1. monoclinic sodium indium selenide Na<sub>5</sub>InSe<sub>4</sub> in P2<sub>1</sub>/m, No. 11: GGA-PBEsol formation energy -1.0 eV/atom
2. B2 TiRu, (110) surface plane, 8.7-Å-thick slab: GGA-PBE surface energy 2.6 J/m2
3. monoclinic Cd<sub>6</sub>Se<sub>3</sub>Te<sub>2</sub>S in Cm, No. 8: vdW-DF-C09 mean electron effective mass 0.06 m_e
4. lautite (CuAsS), (010) surface plane, 7.5-Å-thick slab: rSCAN density of states within about 0.2 eV of the Fermi level 0.283 states/eV per atom
5. orthorhombic Cu<sub>2</sub>WS<sub>2</sub>Se<sub>2</sub> in Fmm2, No. 42, atomically thin sheet, number of layers: 1: PBE+D3(BJ) cleavage energy 0.4 J/m2
6. LuOBiS2 in P4/nmm: r2SCAN+D3(BJ) lattice constant a 3.855 Å, lattice constant c 13.93 Å, density 7.445 g/cm³, mean distance to the nearest neighbour 2.441 Å, mean spacing of the layers 13.93 Å
7. monoclinic ordered Sn<sub>0.2</sub>Ge<sub>0.8</sub>S<sub>0.2</sub>Te<sub>0.8</sub> in Cm, No. 8, (010) surface plane, 8.4-Å-thick slab: WC (remark: doubtful: it includes the strain energy of another functional's geometry) surface energy 0.3 J/m2
8. monoclinic ordered Sb<sub>2</sub>Se<sub>1.5</sub>Te<sub>1.5</sub> in C2/m, No. 12, (010) surface plane, 6.2-Å-thick slab: GGA-PBEsol mean distance to the nearest neighbour 2.748 Å, distance between the film's outermost nuclei 4.443 Å, shortest distance between two atoms 2.587 Å
9. rhombohedral rubidium lanthanum chloride RbLaCl<sub>4</sub> in R-3m, No. 166, (11-20) surface plane, 10.2-Å-thick slab: GGA-PBE surface energy 0.1 J/m2
10. cubic rubidium molybdenum selenide Rb<sub>4</sub>MoSe<sub>4</sub> in P-43m, No. 215: GGA-PBEsol largest spin moment on one atom 1.383 μB
11. tetragonal ordered Ga<sub>0.5</sub>Al<sub>0.5</sub>P in P-4m2, No. 115, neutral hydrogen at an interstitial site (H<sub>i</sub>), pure-element reservoirs, 32-atom supercell: MACE-MPA-0 (machine-learned potential) formation energy 1.2 eV
12. InAl3As2Sb2 in Pm: PET-OMAD-S (machine-learned potential) formation energy -0.2 eV/atom
13. calcite-type ScBO<sub>3</sub> in R-3c, No. 167, silicon dopant on a boron site (Si<sub>B</sub>), 1-in-8 replacement: GGA-PBEsol net spin moment of the cell 0.999 μB, largest spin moment on one atom 0.231 μB
14. MgSn2O5 in Cmcm, (001) surface, 15.3 Å film: HSE06@PBE ionization energy 7.9 eV
15. monoclinic BiSbTe<sub>3</sub> in Cm, No. 8: PBE+D3(BJ) lattice constant a 14.99 Å, lattice constant b 8.660 Å, lattice constant c 11.21 Å
16. rhombohedral intermetallic Fe<sub>4</sub>Co in R-3m, No. 166, (10-11) surface plane, 6.2-Å-thick slab: GGA-PBEsol (remark: doubtful) density of states within about 0.2 eV of the Fermi level 2.246 states/eV per atom
17. orthorhombic ordered Sn<sub>0.5</sub>Ge<sub>0.5</sub> in Pmma, No. 51, neutral tin on the germanium site (Sn<sub>Ge</sub>), calculated in a cell of 32 atoms: r²SCAN mean outward shift of the defect site's first shell of neighbours 0.137 Å, largest shift of a host atom 0.138 Å
18. yttrium oxide Y<sub>2</sub>O<sub>3</sub>, film with its surfaces parallel to the (0001) planes, thickness t ≈ 10 Å: WC ionization energy 3.6 eV
19. Th2CeO6 in Immm, (001) surface, 5.8 Å film: GGA-PBEsol calculated smallest direct gap 1.577 eV
20. monoclinic hafnium tin selenide HfSnSe<sub>4</sub> in P2/m, No. 10, arsenic dopant on a selenium site (As<sub>Se</sub>) (next to 2 Hf and 1 Sn), 1-in-16 replacement: rev-vdW-DF2 (remark: doubtful: it includes the strain energy of another functional's geometry) substitution energy 1.5 eV
21. monoclinic ordered In<sub>0.8</sub>Ga<sub>0.2</sub>P<sub>0.8</sub>As<sub>0.2</sub> in Cm, No. 8: PET-OMat-S+D3(BJ) (machine-learned potential) bulk modulus 64 GPa
22. tetragonal intermetallic LaSn<sub>2</sub>Pb in P4/mmm, No. 123: PET-OMAD-S (machine-learned potential) volume 28 Å³/atom
23. trigonal gallium phosphide GaP in P3m1, No. 156: GGA-PBE lattice constant a 3.882 Å, lattice constant c 6.390 Å
24. rhombohedral intermetallic CoNiAl<sub>3</sub> in R3m, No. 160, zinc dopant on a nickel site (Zn<sub>Ni</sub>), with 25% zinc: GGA-PBE density of states within about 0.4 eV of the Fermi level 0.712 states/eV per atom, spin polarisation near the Fermi level -25.66 %, net spin moment of the cell 4.015 μB, largest spin moment on one atom 1.187 μB